DFT results

formula, system, theory, remark, atomic spin population (Voronoi partitioning) [electrons]
diamond cubic Si, "interstitial nitrogen adjacent to interstitial oxygen (N_i–O_i), charge 0, spin 1/2, about Cs symmetry, nucleus: Si with 1 N at 1.72 Å and 2 Si at 2.29 Å, with the most spin", r²SCAN on HSE06 geometries, this charge is never the stable one, 0.417